Calculations on Cr2AlGe3 (C2) with r2SCAN meta-GGA yield a magnetic moment of 0.0 μB per atom.

With r2SCAN meta-GGA, we obtain for AlZr6N8 (P3m1) a magnetic moment of 0.0 μB per atom.

Calculations on Nb2V3Al (R-3m) with DFT (PBEsol) yield a magnetic moment of 0.0 μB per atom.

Calculations on Li2YScC2 (F-43m) with r2SCAN meta-GGA yield a magnetic moment of 0.0 μB per atom.

Calculations on Ta2Pt2InGa (P-4m2) with r2SCAN meta-GGA yield a magnetic moment of 0.0 μB per atom.

With r2SCAN meta-GGA, we obtain for In6Sn5 (I4/mmm) a magnetic moment of 0.0 μB per atom.

Calculations on RuIr3In4 (Im-3m) with r²SCAN+rVV10 yield a magnetic moment of 0.0 μB per atom.

With r2SCAN meta-GGA, we obtain for CuTaMoO6 (P21) a magnetic moment of 0.0 μB per atom.